crystal & space group & system & theory & remark & result & experiment \\
\hline
GeNZr2 & No. 194 & - & HSE03+SOC & - & volume per atom 15.7 Å³/atom & - \\
As6Ga4In3N & No. 8 & - & PET-OMat-S (machine-learned potential) & - & bulk modulus K 59 GPa & - \\
CdMg3S3Se & R3m & - & HSE06 & - & calculated energy band gap 3.25 eV & - \\
Ag2BaSn3 & No. 191 & - & PET-OMat-S (machine-learned potential) & - & enthalpy of formation -0.31 eV per atom & - \\
L12 AlCu3 & No. 221 & - & PBEsol & without LO-TO splitting & highest Γ-point phonon frequency 302 cm^-1 & - \\
Al2As3In5P4 & No. 160 & (0001) plane strained biaxially by +0.8% & HSE06 & - & strain along the (0001) plane normal -0.434 % & - \\
SeZn & - & +3% strain applied along the [110] axis & r²SCAN & - & total energy per atom referenced to zero strain 4.793 meV per atom; uniaxial stress σ (positive in tension) 2.294 GPa & - \\
CoIrNbRu & No. 47 & - & MACE-MPA-0 (machine-learned potential) & - & frequency of the lowest Γ-point optical mode (negative values denote imaginary frequencies) 108.2 cm^-1 & - \\
Al2GaN5Sc2 & No. 160 & - & GW (G₀W₀@r²SCAN) & - & calculated energy band gap 1.91 eV & - \\
Cu4InLa & No. 216 & - & LDA & doubtful: the gap is so narrow that the bands may be crossed or inverted & calculated direct gap Eg,dir 0.554 eV & - \\
Cd3Mg3Se5Te & No. 156 & - & PET-MAD-S 1.6 (machine-learned potential) & - & C44 14.07 GPa; Poisson's ratio (Voigt–Reuss–Hill average) 0.341; speed of sound (longitudinal, polycrystalline) 3.863 km/s; transverse elastic wave velocity in the polycrystal 1.898 km/s; Debye temperature derived from elastic moduli 207.3 K & - \\
CdHg4SeTe4 & No. 160 & constrained to the Hg4ZnSeTe4 lattice & PET-OMAD-S (machine-learned potential) & without LO-TO splitting & highest Γ-point phonon frequency 171 cm^-1 & - \\
AlCo2Fe2 & No. 166 & - & r²SCAN & without LO-TO splitting & highest Γ-point phonon frequency 358 cm^-1 & - \\
monoclinic AlNbO4 & C2/m & +1.5% uniaxial strain along [010] & PBEsol & without LO-TO splitting & highest Γ-point phonon frequency 920 cm^-1 & - \\
CaPr2S3 & P-3m1 & on the lattice of CaLu2S3 & TASK & - & calculated energy band gap 0.00 eV & - \\
NaCl-type MgTe & - & (001) plane strained biaxially by +0.5% & r²SCAN & - & density ρ 4.770 g/cm^3; mean NN distance 2.963 Å; minimum first-shell coordination distance d_min of Mg 2.963 Å; maximum first-shell Mg–neighbour separation r_max 2.987 Å; strain along the (001) plane normal -0.292 % & unstrained MgTe (wurtzite, P63mc): density = 3.85 g/cm³ \\